DFT results

compound & space group & functional & remark & result \\
\hline
tetragonal Fe₃Co₄Ge & No. 123 & r2SCAN & - & largest atomic moment 3.15 μB; magnetisation 1.99 T; size of the spin polarisation at Fermi level 31 %; lead of parallel spins over the best other order 191 meV per magnetic atom \\
tetragonal Zn₂Fe₇O₁₂ & No. 141 & r2SCAN+U & - & largest atomic moment 4.02 μB; magnetisation 1.33 T; lead of parallel spins over the best other order -45 meV per magnetic atom \\
tetragonal Hf₂Cu₂In & No. 136 & r2SCAN+rVV10 & the magnetic order is undecided & largest atomic moment 0.10 μB; magnetisation 0.05 T; size of the spin polarisation at Fermi level 28 %; lead of parallel spins over the best other order 2 meV per magnetic atom \\
cubic V₂TcOs & No. 225 & r2SCAN & - & largest atomic moment 0.44 μB; magnetisation 0.13 T; size of the spin polarisation at Fermi level 59 %; lead of parallel spins over the best other order 5 meV per magnetic atom \\
tetragonal Co₄Pt₅ & No. 139 & r2SCAN & - & largest atomic moment 2.19 μB; magnetisation 0.96 T; size of the spin polarisation at Fermi level 42 %; lead of parallel spins over the best other order 94 meV per magnetic atom \\
monoclinic Pb₇NiTi₈O₂₄ & No. 6 & B3LYP & the magnetic order is undecided & largest atomic moment 1.63 μB; magnetisation 0.04 T \\
Ba3NiRuIrO9 & P-3m1 & r2SCAN & - & largest atomic moment 1.72 μB; magnetisation 0.06 T; size of the spin polarisation at Fermi level 100 %; lead of parallel spins over the best other order -12 meV per magnetic atom \\
rhombohedral Ti₁₅MoS₃₂ & No. 166 & r2SCAN & - & largest atomic moment 1.05 μB; magnetisation 0.00 T; lead of parallel spins over the best other order -7 meV per magnetic atom \\
hexagonal Zr₆NiGa₂ & No. 189 & r2SCAN & the magnetic order is undecided & largest atomic moment 0.05 μB; magnetisation 0.05 T; size of the spin polarisation at Fermi level 19 %; lead of parallel spins over the best other order 0.0 meV per magnetic atom \\
monoclinic Cu₁₆Mg₇VO₃₂ & No. 8 & r2SCAN+U & the magnetic order is undecided & largest atomic moment 0.56 μB; magnetisation 0.06 T; size of the spin polarisation at Fermi level 100 %; lead of parallel spins over the best other order 0.0 meV per magnetic atom \\
LiLaTl & P-6m2 & r2SCAN & - & largest atomic moment 0.12 μB; magnetisation 0.03 T; size of the spin polarisation at Fermi level 33 %; lead of parallel spins over the best other order 9 meV per magnetic atom \\
cubic ScCo₂ & No. 227 & r2SCAN & - & largest atomic moment 1.53 μB; magnetisation 0.60 T; size of the spin polarisation at Fermi level 61 %; lead of parallel spins over the best other order 73 meV per magnetic atom \\